Calculated properties

formula & functional & remark & place-exchange energy with a surface atom [eV] \\
\hline
Nb monomer on Al(100) & r²SCAN+rVV10 & the adatom is metastable, as it's lower once it enters or rearranges the surface; functionals disagree on its spin & -1.834 \\
a single Mo adatom on Ta(110) with Ge in a quarter of its top layer & r²SCAN+rVV10 & the adatom is metastable, as it's lower once it enters or rearranges the surface; the clean slab's structure differs between functionals; the added element's arrangement is assumed & -1.083 \\
single Co atom adsorbed on a pseudomorphic Pd bilayer on Mo(110) & r²SCAN+rVV10 & probably depends on the cell's size; the added element's arrangement is assumed & 0.222 \\